DFT results

r²SCAN+rVV10 predicts that tetragonal Co2B(211) with a C49 ZrSi2(010) overlayer has a work per unit area to separate the interface into two free surfaces of 4.40 J/m², a minimum interfacial distance of 2.07 Å and a work function difference (ZrSi2 minus Co2B) of 0.427 eV.

r²SCAN+rVV10 gives rhombohedral RbSmSe2(0001) with a fcc Au(111) overlayer (remark: this method failed a lab check: work of separation) a work per unit area to separate the interface into two free surfaces of 0.414 J/m².

r²SCAN+rVV10 predicts that tetragonal Sr4As2O(110) with a hexagonal BeO(10-10) overlayer has a work per unit area to separate the interface into two free surfaces of 0.821 J/m², a minimum interfacial distance of 2.37 Å and an interface dipole barrier of 1.40 eV.

r²SCAN+rVV10 predicts that tetragonal LaOCl(001) with a cubic TiN(100) overlayer (remark: this method failed a lab check: work of separation) has a work per unit area to separate the interface into two free surfaces of 0.482 J/m².

r²SCAN+rVV10 gives I-42d MgGeAs2(100) on Fm-3m Rb2TeCl6(111) a work per unit area to separate the interface into two free surfaces of 0.466 J/m², a minimum interfacial distance of 2.28 Å and an interface dipole barrier of 0.233 eV.

r²SCAN+rVV10 gives tetragonal BaSrTi2O6(100) [perovskite (110)] with a cubic BAs(110) overlayer a work per unit area to separate the interface into two free surfaces of 1.52 J/m², a minimum interfacial distance of 1.42 Å and an interface dipole barrier of 1.23 eV.

r²SCAN+rVV10 gives zircon-type HfSiO4(101) with a cubic ScPdSb(110) overlayer a work per unit area to separate the interface into two free surfaces of 1.39 J/m², a minimum interfacial distance of 2.12 Å and an interface dipole barrier of 1.83 eV.

r²SCAN+rVV10 predicts that rhombohedral CaCN2(01-12) with an orthorhombic Sc2Se3(111) overlayer, lattice match 2 has a work per unit area to separate the interface into two free surfaces of 0.524 J/m², a minimum interfacial distance of 2.13 Å and an interface dipole barrier of 1.01 eV.

r²SCAN+rVV10 gives trigonal La2O3(01-11) with a hexagonal MoC(10-10) overlayer, lattice match 3 (remark: this method failed a lab check: work of separation) a work per unit area to separate the interface into two free surfaces of 1.41 J/m².

r²SCAN+rVV10 predicts that tetragonal SnO(001) with a spinel MgSc2S4(100) overlayer has a work per unit area to separate the interface into two free surfaces of 0.201 J/m², a minimum interfacial distance of 2.97 Å and an interface dipole barrier of 0.980 eV.

r²SCAN+rVV10 predicts that zinc-blende AlSb(110) with a cubic NdSe(100) overlayer (remark: this method failed a lab check: work of separation) has a work per unit area to separate the interface into two free surfaces of 1.02 J/m².

r²SCAN+rVV10 gives trigonal SnSe2(0001) with a cubic K2O(111) overlayer a work per unit area to separate the interface into two free surfaces of 0.520 J/m², a minimum interfacial distance of 3.16 Å and an interface dipole barrier of -3.30 eV.

r²SCAN+rVV10 gives tetragonal MgF2(100) with a cubic AlAs(100) overlayer a work per unit area to separate the interface into two free surfaces of 1.07 J/m², a minimum interfacial distance of 1.73 Å and an interface dipole barrier of 1.22 eV.

r²SCAN+rVV10 gives perovskite YScO3(100) with a tetragonal Nb3B2(110) overlayer (remark: this method failed a lab check: work of separation) a work per unit area to separate the interface into two free surfaces of 2.10 J/m².

r²SCAN+rVV10 gives orthorhombic BaTiO3(010) with a monoclinic XeF4(10-2) overlayer a work per unit area to separate the interface into two free surfaces of 1.46 J/m², a minimum interfacial distance of 1.91 Å and an interface dipole barrier of 2.11 eV.

r²SCAN+rVV10 gives bcc W(100) with an orthorhombic Co2Si(100) overlayer a work per unit area to separate the interface into two free surfaces of 6.63 J/m², a minimum interfacial distance of 2.33 Å and a work function difference (Co2Si minus W) of -0.267 eV.